First-principles data

compound & case & functional & remark & Ge 3d5/2 core-level binding energy (CLBE, from the surface's pre-adsorption vacuum level, aligned to one measured peak) [eV] & germanium 3d5/2 core-electron binding energy shift (ΔCEBE) from the same level in the substrate [eV] \\
\hline
clean (100) surface of germanium with p(2×2) ordering of buckled dimers & surface Ge atom (bonded to H and 3 Ge; 0.4 Å below the adsorbate-free surface's top heavy atom) beside reacted trisilylamine (split into H8NSi3 (on Ge) and H (on Ge)), adsorbed at an areal density of 0.78/nm² & HSE06 ΔSCF on r2SCAN+rVV10 geometries & its lab check passed, but had no case like this; a 3p hole stands in for the 3d one; other products may be lower & 33.89 & 0.07 \\